DFT results

1. O3 Sr1 Ti1 (No. 38): PBE (remark: doubtful: it includes the strain energy of another functional's geometry) energy per atom referenced to the R3m structure 0.09 meV atom⁻¹
2. rock-salt SiC (No. 225): LAK (remark: doubtful: it includes the strain energy of another functional's geometry) energy per atom referenced to the R3m structure 915.5 meV atom⁻¹
3. K1 Nb1 O3 (No. 38), initial space group Amm2: PBE energy per atom referenced to the R3m structure 0.07 meV atom⁻¹
4. wurtzite ZnS (No. 186), wurtzite starting geometry: rev-vdW-DF2 (remark: doubtful: it includes the strain energy of another functional's geometry) energy per atom referenced to the R3m structure 1.97 meV atom⁻¹
5. ordered Si<sub>0.5</sub>Sn<sub>0.5</sub> (No. 194): revTPSS (remark: doubtful: it includes the strain energy of another functional's geometry) energy per atom referenced to the R3m structure 132.7 meV atom⁻¹
6. ordered Cd<sub>0.5</sub>Zn<sub>0.5</sub>Se (No. 156): WC (remark: doubtful: it includes the strain energy of another functional's geometry) energy per atom referenced to the R3m structure 2.75 meV atom⁻¹
7. 4H-GeC, initial structure: P63mc: AM05 (remark: doubtful: it includes the strain energy of another functional's geometry) energy per atom referenced to the R3m structure -0.12 meV atom⁻¹
8. ordered Ga<sub>0.5</sub>Al<sub>0.5</sub>N (No. 156): WC (remark: doubtful: it includes the strain energy of another functional's geometry) energy per atom referenced to the R3m structure -10.40 meV atom⁻¹
9. Li1 Nb1 O3 (No. 221): AM05 energy per atom referenced to the R3m structure 78.20 meV atom⁻¹
10. PbTiO3 (Amm2): WC (remark: doubtful: it includes the strain energy of another functional's geometry) energy per atom referenced to the R3m structure -0.97 meV atom⁻¹
11. GeTe (F-43m): RPBE energy per atom referenced to the R3m structure 180.7 meV atom⁻¹
12. ordered Cd<sub>0.5</sub>Zn<sub>0.5</sub>S (No. 115): PBE energy per atom referenced to the R3m structure -13.85 meV atom⁻¹